Calculated properties

Calculations on Pb3Zn2S2Te3 (Cm) with r2SCAN+rVV10 yield a directionally averaged hole effective mass (harmonic mean) of 0.542 m_0.
Calculations on In3Al2GaP6 (Cm) with r2SCAN yield a directionally averaged hole effective mass (harmonic mean) of 0.266 m_0, a highest Γ-point phonon frequency of the simulation cell of 428.1 cm-1 and a mixing enthalpy with respect to Cm InGaP2 and Cm InAlP2 of 0.585 meV/atom.
With r2SCAN-L, we obtain for Rb4I3BrF4 (Amm2) a directionally averaged hole effective mass (harmonic mean) of 1.522 m_0.
With r2SCAN+D3(BJ), we obtain for a two-dimensional (2D) nanosheet of Hf2ZrSe6 (C2/m) (2 layers thick) a directionally averaged hole effective mass (harmonic mean) of 0.199 m_0.
Calculations on HgZn2CdS4 (Pm) with PBEsol+D3 yield a directionally averaged hole effective mass (harmonic mean) of 0.260 m_0.
With r2SCAN+D3(BJ), we obtain for La2GeI2 (P-3m1) (remark: doubtful) a directionally averaged hole effective mass (harmonic mean) of 0.961 m_0.
With r2SCAN, we obtain for AgAu3Hg4SeS3 (P1) (remark: doubtful: it relaxed to a cell whose proportions differ from the given one's by over 8%) a directionally averaged hole effective mass (harmonic mean) of 0.394 m_0 and a mixing enthalpy with respect to P-1 AgAu3Hg4S4 and P-1 AgAu3Hg4Se4 of 1.094 meV/atom.
Calculations on SrGeF (C2/m) with LDA yield a directionally averaged hole effective mass (harmonic mean) of 0.932 m_0.
With HSE06+D3, we obtain for B4TeSe3S4 (P1) a directionally averaged hole effective mass (harmonic mean) of 0.859 m_0.
Calculations on TiSn3S8 (P2/m) with TASK yield a directionally averaged hole effective mass (harmonic mean) of 1.225 m_0.
Calculations on Fr2Sb3 (Fmmm) with PBEsol (remark: doubtful: the gap is so narrow that the bands may be inverted) yield a directionally averaged hole effective mass (harmonic mean) of 0.372 m_0.
With SCAN+rVV10, we obtain for Li2MgZnN2 (R3m) a directionally averaged hole effective mass (harmonic mean) of 0.506 m_0.
Calculations on Sr4SiGeO8 (Cmmm) with LDA (remark: doubtful) yield a directionally averaged hole effective mass (harmonic mean) of 1.315 m_0.
With r2SCAN, we obtain for RbBa2TaO5 (Immm) (remark: doubtful) a directionally averaged hole effective mass (harmonic mean) of 3.633 m_0.
With r2SCAN, we obtain for Rb6BiAsS8 (P-43m) (remark: doubtful) a directionally averaged hole effective mass (harmonic mean) of 2.828 m_0.
With WC, we obtain for BaScTe3 (C2/m) a directionally averaged hole effective mass (harmonic mean) of 0.898 m_0.